An O atom (bonded to 4 In; 2.68 Å from the defect) at an O vacancy holding two H (charge 0; as two H on metals; the missing O was bonded to 3 In; nearest metals In at 2.1 Å, In at 2.2 Å, In at 2.2 Å, In at 3.0 Å and In at 3.4 Å) in amorphous In-Ga-Zn oxide (In:Ga:Zn = 4:1:1) was studied in LAK on r2SCAN geometries (remark: such values missed their lab check; a learned potential made the glass), where its ¹⁷O quadrupole coupling C_Q (eQV_zz/h) equals 1.95 MHz.
the dissociation of adsorbed CH3OH into adsorbed CH2OH and H on the Ir(211) surface precovered with 1.6 MeCp ligands per nm² (lateral cell area: 1.82 nm²) was studied in RPBE//rev-vdW-DF2 (remark: not checked against measurements), where its reaction energy relative to isolated adsorbed species, without coadsorbate interactions equals -0.67 eV.
Within HSE06 on r2SCAN geometries, an In atom (bonded to 6 O; to 5 O without the defect; 2.55 Å from the defect) at interstitial H (charge +1; as a hydroxyl; nearest metals In at 2.3 Å, In at 2.6 Å, In at 2.7 Å, In at 2.9 Å and In at 3.3 Å) in a-InGaZnO (In:Ga:Zn = 3:1:1) (remark: such values missed their lab check, which had only other elements; a learned potential made the glass; includes a lasting rearrangement of the glass) is found to have a ¹¹⁵In NQCC (C_Q) of 197 MHz.
The Li–Sn complex (Li_i–Sn_Si) in alpha-quartz SiO2 (lowest-energy configuration for each charge state) was studied in HSE06 (remark: not checked against measurements), where its change in defect formation energy at -1.5% volumetric strain under hydrostatic deformation, charge state +1, Fermi level at the VBM equals 51 meV, its change in defect formation energy at +1.5% volumetric strain under hydrostatic deformation, charge state +1, Fermi level at the VBM equals -42 meV, its E_form(ε_biax = -2%) − E_form(ε_biax = 0), (001) plane, q = +1, E_F = E_V equals 167 meV, its E_form(ε_biax = +2%) − E_form(ε_biax = 0), (001) plane, q = +1, E_F = E_V equals -127 meV, its ΔE_form (-1% strain, uniaxial stress ∥ [100], q = +1, E_F at VBM, most stable orientation) equals -5 meV and its ΔE_form (+1% strain, uniaxial stress ∥ [100], q = +1, E_F at VBM, most stable orientation) equals -46 meV.
An O atom (bonded to 2 In and 2 Ga; 3.23 Å from the defect) at an O vacancy (charge 0; the missing O was bonded to 1 In, 2 Ga and 1 Zn; nearest metals Ga at 1.8 Å, In at 1.8 Å, Zn at 2.5 Å, Ga at 2.5 Å and Ga at 3.5 Å) in a-InGaZnO (In:Ga:Zn = 3:2:1) was studied in r²SCAN (remark: such values missed their lab check; a learned potential made the glass), where its ¹⁷O quadrupole coupling C_Q (eQV_zz/h) equals 2.95 MHz and its electric-field-gradient (EFG) asymmetry η equals 0.26.
The ligand transfer F* + Ga(NMe2)3 → NMe2* + GaF(NMe2)2, which hands NMe2 to a top Li atom (originally bonded to 5 F) on LiF(100) (1.18 nm² cell) was studied in RPBE//r2SCAN+rVV10 (remark: not checked against measurements; the product has a lower form), where its energy of the separated products relative to the separated reactants equals 2.74 eV.
Within r2SCAN with half a core hole, an O atom (of a hydroxyl; neighbours In at 2.08 Å (which has 6 O), In at 2.13 Å (6 O), Zn at 2.15 Å (5 O); H at 1.005 Å; 1.01 Å from the defect) at interstitial H (charge +1; as a hydroxyl; nearest metals In at 2.5 Å, Ga at 2.5 Å, In at 2.6 Å, In at 2.7 Å and Zn at 2.8 Å) in a-InGaZnO (In:Ga:Zn = 3:1:2) (1 eV smearing, energy calibration from the experimental ZnO peak position) (remark: such values missed their lab check; a learned potential made the glass) is found to have a photon energy at which the O K-edge absorption cross section first reaches 0.25 Mb of 533.12 eV, an E_centroid (O K-edge XAS, 528–548 eV) of 540.37 eV, an O K-edge XAS peak position (1st of 3 peaks) of 534.3 eV, an absorption peak position E_peak at the O K edge (peak 2 of 3) of 540.2 eV and a position of the 3rd of 3 oxygen K-edge X-ray absorption peaks of 542.1 eV.
Within rev-vdW-DF2, monolayer boron phosphide on a polar monolayer of CuInP2Se6 (2×2 on 1×1 cells, the polar layer strained to fit, the polar layer's dipole towards boron phosphide, which lies on its side with the Cu) (remark: not checked against measurements; sensitive to the choice of valence shells) is found to have a binding energy per area between adjacent layers of 17.68 meV Å⁻² and an interlayer separation measured between the facing planes of atoms of 3.560 Å.